First-principles data

hybrid DFT (HSE06) predicts that a (010) slab of Ca-Zn-In compound Ca<sub>2</sub>Zn<sub>3</sub>In (space group #8) (9.1 Å slab) (remark: doubtful: it includes the strain energy of another functional's geometry) has a γ<sub>surf</sub> of 0.91 J/m².